Computed values

Compound	Space group	Method	Remark	Mixing energy relative to BaScTe₃ and SrScTe₃ in the C2/m structure [meV per atom]
BaSrSc₂Te₆	Cm, #8	LDA	doubtful: it includes the strain energy of another functional's geometry	4.072